Simulation summary

| formula | symmetry | case | method | remark | result |
|---|---|---|---|---|---|
| WC | P-6m2 | Zn-for-C substitution (Zn_C) | r²SCAN | - | Bader charge of Zn -0.35 e; magnetic moment of Zn 0 μB; relaxation volume 10.3 Å³; shortest Zn-W distance 2.33 Å; shortest Zn-C distance 2.84 Å |
| amorphous Ni60Nb40 with one added Zn atom | - | relaxed from the largest voids, site-averaged | r²SCAN | a learned potential made the glass | Bader charge of Zn (at rest) -0.22 e; Bader volume of Zn (at rest) 12.8 Å³; magnetic moment of Zn (at rest) 0 μB; distance from Zn to its nearest atom (at rest) 2.34 Å |
| Nb4N3 | I4/mmm | vacancy-assisted Zn migration, Nb-site substitutional–vacancy pair, vacancy also on the Nb site | r²SCAN | - | Bader charge of Zn (in the lowest state) 0.44 e; magnetic moment of Zn (in the lowest state) 0 μB; relaxation volume (in the lowest state) -3.8 Å³; shortest Zn-N distance (in the lowest state) 2.27 Å; shortest Zn-Nb distance (in the lowest state) 2.78 Å |
| NbN | P-6m2 | vacancy-assisted Zn migration, N-site substitutional–vacancy pair, vacancy also on the N site | r²SCAN | - | Bader charge of Zn (at the transition state) -0.82 e; magnetic moment of Zn (at the transition state) 0 μB; relaxation volume (at the transition state) 13.5 Å³; shortest Zn-Nb distance (at the transition state) 2.31 Å; shortest Zn-N distance (at the transition state) 2.95 Å |